At the r²SCAN level, Pd on Si's site at the 90° Shockley partial in silicon (Si) [Fd-3m] (Burgers vector 1/6⟨112⟩, line along ⟨110⟩, glide plane (111), core structure: glide set, with the double-period reconstruction, one defect per 15.4 Å of line) (remark: not checked against measurements) shows a (+1/0) transition level above the bulk valence band maximum for the defect in bulk material of 0.24 eV and a (0/-1) transition level above the bulk valence band maximum for the defect in bulk material of 0.66 eV.